| crystal | symmetry | functional | result |
|---|---|---|---|
| Cs2BaSrF6 | P2_1/c | r²SCAN | mean atoms-in-molecules (AIM) basin volume for Cs 37.3 Å^3; mean atoms-in-molecules (AIM) basin volume for Ba 24.9 Å^3; mean atoms-in-molecules (AIM) basin volume for Sr 17.0 Å^3; mean atoms-in-molecules (AIM) basin volume for F 19.0 Å^3 |
| ZrMoB2 | Amm2 | r²SCAN | mean atoms-in-molecules (AIM) basin volume for Zr 12.2 Å^3; mean atoms-in-molecules (AIM) basin volume for Mo 15.3 Å^3; mean atoms-in-molecules (AIM) basin volume for B 9.7 Å^3 |
| Sr3InP | C2/m | r²SCAN+rVV10 | mean atoms-in-molecules (AIM) basin volume for Sr 24.7 Å^3; mean atoms-in-molecules (AIM) basin volume for In 65.1 Å^3; mean atoms-in-molecules (AIM) basin volume for P 44.6 Å^3 |
| ScIrGa2 | Cmcm | r²SCAN | mean atoms-in-molecules (AIM) basin volume for Sc 11.2 Å^3; mean atoms-in-molecules (AIM) basin volume for Ir 24.2 Å^3; mean atoms-in-molecules (AIM) basin volume for Ga 15.7 Å^3 |